DFT results

The band of the Si-O stretch of OH bonded to Si (mixed with the bend of OH bonded to Si; motion of the slab's own bonds; the lower in wavenumber of 2 such; one mode per cell) at the reacting site before the step O-HfCl3* + Me2NNH2 → O-HfCl2(NHNMe2)* + HCl (earlier: HfCl4 binds at O-H and loses Cl as HCl) on α-cristobalite SiO2(101) with 4.9 single silanols per nm² (1.6 nm² cell) was studied in rev-vdW-DF2 (remark: such values missed their lab check in r2SCAN+rVV10), where its harmonic vibrational wavenumber ν̃ equals 867 cm⁻¹.